DFT results

## HCOO(ad) on a Rh(111) slab preloaded with 1.3 acac ligands per nm², 1.57 nm² cell, acac: acetylacetonate
RPBE//rev-vdW-DF2 results
remark: the same calculation in rev-vdW-DF2 missed its lab check on clean surfaces
reaction energy to form it from the gases H2O, CH4 and H2: 2.09 eV

## cyclo[CCCH2CHCHCHCHCH] adsorbed on Al/Cu-terminated θ-CuAl2(101)
RPBE//rev-vdW-DF2 results
remark: the same calculation in rev-vdW-DF2 missed its lab check
formation energy with CH4(g) and H2(g) as reference states: 11.54 eV

## NiCl adsorbate on the NiSi(111) slab with mixed Ni–Si termination and a pre-existing H adlayer of 2.6 atoms/nm², supercell area of 1.16 nm²
rev-vdW-DF2 results
remark: this method missed its lab check on clean surfaces; the layer rearranges into a higher form than its reference, and a lower one may exist
reaction energy of formation from solid nickel, gaseous HCl and gaseous H2: -1.58 eV
ΔE_ads relative to the clean surface (positive = weaker adsorption): 0.32 eV

## vacancy on the C site near the interface of SiO2 on the polar faces of 4H-polytype SiC, model 3, 0.7 Å into the 4H-SiC from interface 2, the C face, (000-1), of 4H-SiC against SiO2, at a site bonded to 4 Si, Fermi level at the VBM of 4H-SiC, against graphite
DFT-r2SCAN results
remark: one site in one model; the defect moves or rebonds away from this site; includes a wider rearrangement of the stack; not checked against measurements
E_f (q = 0): 2.02 eV

## SiH3 adsorbed on Si-terminated MnP-type RhSi(011) (axes b < a < c) precovered with 15.2 Si per nm², supercell area of 1.58 nm²
r²SCAN+rVV10//rev-vdW-DF2 results
remark: the same calculation in rev-vdW-DF2 missed its lab check on clean surfaces
formation energy with SiH4(g) and H2(g) as reference states: -0.80 eV

## CHCO(ads) on RuAl(110) with Al/Ru termination
r²SCAN+rVV10//rev-vdW-DF2 results
remark: the same calculation in rev-vdW-DF2 missed its lab check; the slab's lower magnetic state isn't used
reaction energy to form it from the gases CH4, H2O and H2: 2.56 eV

## HCO(ads) on Ir(211) precovered with cyclopentadienyl (Cp) groups at 1.6 per nm², supercell area of 1.82 nm²
rev-vdW-DF2 results
remark: this method missed its lab check on clean surfaces
reaction energy to form it from the gases CH4, H2O and H2: 0.69 eV